Calculated properties

| Crystal | Symmetry | Functional | Formation energy [eV per atom] |
|---|---|---|---|
| Ca2Pd3RhGe2P2 | C2 | MACE-MPA-0 (machine-learned potential) | -0.81 |
| FrInO2 | I-42d | r2SCAN+rVV10 | -1.69 |